{"compound": "tetragonal AlHg2AgTe4", "space_group": "#121", "method": "the study of doping limits (r2SCAN+rVV10, against HSE06's band edges)", "n-type doping limit below the conduction band minimum [eV]": 0.13, "Fermi-level limit for hole doping, measured upward from the top of the valence band [eV]": 0.31}
{"compound": "(110) tetragonal PdBaSi3 surface", "space_group": "#107", "method": "r2SCAN meta-GGA", "work function Φ [eV]": 3.44}